Relaxed structures from a DFT study of N at the Σ7 (321)[-111] symmetric tilt grain boundary in fcc Ir

They can include metastable forms and reference structures, such as a clean host or a free molecule. Learned potentials proposed many of the starting structures, and made any amorphous part.

A bicrystal and its third vector (Ir144N), relaxed in r2SCAN:
145
Lattice="8.8796 -4.1531 -0.0058 2.2199 8.3061 0.0051 -0.0083 0.0178 25.3133" pbc="T T T"
Ir 6.047 -2.514 0.531
Ir 3.826 1.637 0.531
Ir 1.606 5.789 0.534
Ir 3.999 -0.878 0.884
Ir 1.779 3.273 0.887
Ir 8.439 3.276 0.888
Ir 1.646 0.375 1.4
Ir 8.304 0.374 1.395
Ir 6.087 4.53 1.407
Ir 8.297 -2.227 1.953
Ir 6.076 1.925 1.961
Ir 3.858 6.076 1.959
Ir 6.11 -0.742 2.472
Ir 3.889 3.409 2.467
Ir 10.55 3.407 2.463
Ir 3.879 0.731 2.973
Ir 1.659 4.882 2.975
Ir 8.318 4.887 2.972
Ir 1.66 2.215 3.473
Ir 8.318 2.213 3.469
Ir 6.099 6.369 3.477
Ir 1.669 -0.446 3.993
Ir 8.33 -0.443 3.989
Ir 6.108 3.708 4.003
Ir 8.326 -3.116 4.5
Ir 6.106 1.037 4.506
Ir 3.884 5.186 4.508
Ir 6.111 -1.636 5.04
Ir 3.893 2.516 5.043
Ir 10.55 2.507 5.026
Ir 8.329 3.996 5.536
Ir 3.891 -0.159 5.551
Ir 1.671 3.99 5.552
Ir 1.664 1.327 6.033
Ir 8.318 1.331 6.031
Ir 6.1 5.481 6.041
Ir 8.335 -1.331 6.571
Ir 6.121 2.828 6.587
Ir 3.895 6.973 6.58
Ir 10.543 4.297 7.041
Ir 6.103 0.165 7.073
Ir 3.886 4.311 7.074
Ir 6.1 -2.518 7.566
Ir 3.883 1.639 7.581
Ir 1.662 5.79 7.573
Ir 3.884 -1.033 8.115
Ir 1.676 3.115 8.115
Ir 8.34 3.114 8.113
Ir 1.66 0.44 8.608
Ir 8.322 0.44 8.595
Ir 6.105 4.6 8.632
Ir 8.32 -2.241 9.081
Ir 6.126 1.942 9.158
Ir 3.896 6.089 9.151
Ir 6.094 -0.748 9.641
Ir 10.577 3.422 9.627
Ir 3.893 3.422 9.651
Ir 1.685 4.899 10.149
Ir 3.882 0.741 10.152
Ir 8.32 4.893 10.152
Ir 1.674 2.227 10.683
Ir 8.397 2.311 10.666
Ir 6.124 6.389 10.684
Ir 8.367 -0.577 11.113
Ir 1.711 -0.375 11.231
Ir 6.108 3.787 11.232
Ir 8.251 -3.216 11.707
Ir 3.788 5.055 11.746
Ir 5.9 0.894 11.777
Ir 6.138 -1.653 12.11
Ir 3.916 2.526 12.102
Ir 10.64 2.545 12.095
N 8.035 1.063 12.192
Ir 9.515 -1.588 13.222
Ir 7.232 2.591 13.248
Ir 5.046 6.696 13.213
Ir 2.666 0.912 13.575
Ir 7.096 5.093 13.616
Ir 9.404 1.003 13.7
Ir 9.487 3.828 14.042
Ir 5.012 -0.349 14.081
Ir 2.8 3.822 14.077
Ir 7.233 -1.882 14.622
Ir 4.988 2.264 14.64
Ir 2.792 6.421 14.636
Ir 0.54 0.78 15.157
Ir 7.189 0.778 15.215
Ir 4.977 4.936 15.17
Ir 2.775 -0.696 15.66
Ir 9.414 -0.716 15.68
Ir 7.201 3.461 15.679
Ir 4.989 -2.18 16.165
Ir 2.768 1.97 16.157
Ir 9.427 1.971 16.192
Ir 4.979 0.48 16.69
Ir 2.762 4.631 16.698
Ir 9.42 4.632 16.685
Ir 7.206 -1.004 17.192
Ir 4.981 3.154 17.2
Ir 2.768 7.306 17.194
Ir 0.536 1.666 17.743
Ir 4.976 5.828 17.739
Ir 7.194 1.679 17.757
Ir 2.759 0.195 18.237
Ir 9.42 0.195 18.246
Ir 7.198 4.349 18.245
Ir 4.99 -1.294 18.723
Ir 2.771 2.858 18.728
Ir 9.432 2.862 18.73
Ir 7.191 -2.792 19.272
Ir 4.972 1.363 19.273
Ir 2.755 5.518 19.275
Ir 0.541 -0.127 19.758
Ir 7.203 -0.128 19.758
Ir 4.984 4.029 19.761
Ir 9.427 -1.604 20.263
Ir 7.208 2.553 20.274
Ir 4.987 6.706 20.269
Ir 2.757 1.072 20.801
Ir 9.42 1.073 20.803
Ir 7.198 5.226 20.81
Ir 4.983 -0.407 21.31
Ir 2.765 3.745 21.313
Ir 9.423 3.745 21.324
Ir 7.192 -1.902 21.833
Ir 4.973 2.254 21.834
Ir 2.753 6.405 21.841
Ir 0.533 0.766 22.337
Ir 7.193 0.767 22.337
Ir 4.972 4.92 22.338
Ir 2.765 -0.706 22.835
Ir 9.426 -0.708 22.832
Ir 7.205 3.446 22.844
Ir 4.948 -2.19 23.349
Ir 2.732 1.962 23.347
Ir 9.39 1.962 23.348
Ir 4.958 0.411 23.906
Ir 2.738 4.563 23.91
Ir 9.397 4.565 23.913
Ir 7.314 -0.844 24.418
Ir 5.092 3.311 24.428
Ir 2.871 7.463 24.424
Ir 0.481 1.672 24.777
Ir 7.14 1.671 24.778
Ir 4.919 5.826 24.778
